Calculated properties

HSE06 hybrid DFT gives orthorhombic Ge₄La₃Pt₄ (space group #71) a density of states within about 0.4 eV of the Fermi level of 0.506 states/eV per atom.
PBEsol+DMFT gives Rh4MnNiSe12 (space group P-1) a largest lasting moment of a d shell in the paramagnet of 1.101 μB, a largest instantaneous moment of a d shell of 2.125 μB and a mass enhancement of the quasiparticles of 1.709.
r2SCAN meta-GGA gives tetragonal strontium hafnium oxide (space group #140) a volume of 14 Å³/atom.
vdW-DF3-opt1 gives orthorhombic GaRh₆Sc₅ (space group #71) a density of states within about 0.4 eV of the Fermi level of 0.361 states/eV per atom.
r2SCAN meta-GGA predicts that a (101)-oriented surface of tetragonal SnZr₂ (space group #140) (t_film = 8.7 Å) has a mean distance to the nearest neighbour of 2.937 Å, a distance between the film's outermost nuclei of 7.267 Å and a shortest distance between two atoms of 2.908 Å.
r2SCAN+D3(BJ) gives a 2D form of trigonal Se₆TiZr₂ (space group #162) (2-layer) an electron affinity of 5.3 eV.
optB88-vdW+U predicts that monoclinic CaCr₂Se₄ (space group #10) has a calculated widest gap near the Fermi level of 0.203 eV and a calculated gap between filled and empty levels of 0.203 eV.
LDA+U gives trigonal Ba₂F₆Ni (space group #164) a calculated band gap of 4.4 eV.
GGA-PBEsol predicts that a (010)-oriented surface of orthorhombic CaMg₂S₃ (space group #71) (t_film = 8.1 Å) has an ionization potential of 5.2 eV.
GGA-PBEsol gives Y2FeCo3 (space group P63/mmc) a volume of 15 Å³/atom.
HSE06+D3(BJ) gives neutral V_Se (site 5 of 7) in trigonal ordered Hf₀.₇₅Zr₀.₂₅Se₁.₇₅Te₀.₂₅ (space group #156) (36-atom supercell) a density of states within about 0.4 eV of the Fermi level of 0.249 states/eV per atom.
r2SCAN meta-GGA predicts that a (110) film of VNi5 (about 9 Å thick ({311} on the underlying cubic axes), with Co for the outermost Ni) (remark: doubtful) has a density of states within about 0.2 eV of the Fermi level of 0.887 states/eV per atom, a spin polarisation near the Fermi level of -39.61 % and a largest spin moment on one atom of 2.029 μB.
HSE06+BSE gives monoclinic CsH₅KN (space group #8) a binding energy of the lowest direct exciton of 1.185 eV, an energy of the lowest bright exciton of 3.439 eV and a refractive index at 589 nm with excitons of 1.949.
r2SCAN+rVV10 predicts that monoclinic MnO₄Pd (space group #12) (remark: not the ground state) has a lattice constant a of 10.03 Å, a lattice constant b of 2.933 Å, a lattice constant c of 5.122 Å, a density of 5.761 g/cm³, a mean distance to the nearest neighbour of 1.921 Å and a β of the conventional cell of 120.4 °.
r2SCAN meta-GGA predicts that a (110)-oriented surface of orthorhombic AlCsSe₂ (space group #40) (t_film = 8.3 Å) has an ionization potential of 5.2 eV.
rVV10 gives neutral Liᵢ in trigonal S₅Se₅Sn₄V (space group #156) (45-atom supercell) a largest shift of a host atom of 0.295 Å.
MACE-MPA-0 (machine-learned potential) predicts that tetragonal aluminium antimonide (AlSb) (space group #136) has a formation energy of -0.1 eV/atom. Measurements on AlSb (zincblende, F-43m) find a formation enthalpy of -50.2 kJ/mol (300 K).
HSE06 hybrid DFT predicts that Zn_Al in hexagonal AgAlZr (space group #194) (on 1 of 12 sublattice sites) has a substitution energy of 0.5 eV.
AM05 predicts that a neutral Ni vacancy in Ni2H (space group P-3m1) (27-atom cell) has a density of states within about 0.4 eV of the Fermi level of 1.437 states/eV per atom, a spin polarisation near the Fermi level of -11.46 % and a largest spin moment on one atom of 0.147 μB.
rVV10 predicts that neutral Sᵢ in trigonal ordered PtS₀.₈Se₁.₂ (space group #164) (pure-element reservoirs, 45-atom supercell) has a formation energy of 1.3 eV.
r2SCAN meta-GGA predicts that rhombohedral F₅H₃Lu₈O₈ (space group #160) has an electron effective mass of 1.66 m_e.
r2SCAN meta-GGA gives a (101) film of CaCl2 (about 14 Å thick) an electron affinity of 1.8 eV.
HSE06 hybrid DFT predicts that Sn_Cu in chalcopyrite BCuSe₂ (on 1 of 8 sublattice sites) has a calculated widest gap near the Fermi level of 0.627 eV and a calculated gap between filled and empty levels of 0.000 eV.
r2SCAN meta-GGA gives Re substituting for Ta in TaNbO5 (space group Cc) (1 in 4) (remark: doubtful: two programs disagree under PBEsol) a largest spin moment on one atom of 0.945 μB.